Calculated properties

compound & symmetry & method & remark & bulk modulus B [GPa] \\
\hline
In4 Mg1 Ni2 & R-3m & MACE-MPA-0 (machine-learned potential) & - & 54 \\
LaY3Si4 & Cm & PBEsol & - & 85 \\
Mg2 Pd1 Pt3 Zr2 & Imm2 & SevenNet-l3i5 (machine-learned potential) & - & 131 \\
Al5 Cu2 Ga1 La2 & Amm2 & r2SCAN & - & 87 \\
Al2 Co3 W1 & P4/mmm & EAM (force field) & doubtful: it relaxed to a cell whose proportions differ from the given one's by over 8% & 122 \\
IrRh5Pt4 & P4/mmm & SevenNet-l3i5 (machine-learned potential) & - & 261 \\
Au1 In1 Sn1 & P42/mmc & PET-OMAD-S (machine-learned potential) & - & 66 \\
Co3 O12 Te4 Zn1 & P-1 & HSE06 & not the ground state & 89 \\
silver metaborate (AgBO2) & I-42d & SevenNet-l3i5 (machine-learned potential) & - & 207 \\
Ag1 Cu1 Mn2 Se8 Sn2 Zn2 & C2 & SevenNet-0 (machine-learned potential) & - & 45 \\
ordered In0.5Al0.5Se & P-1 & PET-MAD-S 1.6 (machine-learned potential) & - & 18 \\
Ge8 Nb1 Ni4 Ta1 Zr2 & I4mm & PBEsol & - & 152 \\
Al2 As3 Ga4 P1 Sb2 & P1 & PET-OMat-S (machine-learned potential) & - & 56 \\
Cs1 N2 V1 & Fd-3m & r2SCAN & - & 116 \\
Hf1 Se4 & P4/mcc & r2SCAN & - & 44 \\
Au2 Pd2 Zn1 & Fmmm & r2SCAN & - & 160 \\
Co3 Ir1 Pt2 Ti2 & C2/m & PBEsol & - & 184 \\
Ag2 In2 S1 Se1 Te2 & C2 & vdW-DF2 & - & 33 \\
Ni5 Pd4 & I4/mmm & PET-OMat-S (machine-learned potential) & - & 179 \\
Nb3 Pt2 Ti4 & P-3m1 & PBEsol & - & 187 \\
Al3 Co2 Pt1 Zr3 & P-62m & PBEsol & - & 159 \\
Cs2AuBr7 & I4/mmm & PET-OMAD-S+D3(BJ) (machine-learned potential) & - & 18 \\
Co6 V7 & R-3m & MACE-MPA-0 (machine-learned potential) & - & 188 \\
Cs2CaZn2Se4 & C2/m & PBEsol & - & 28 \\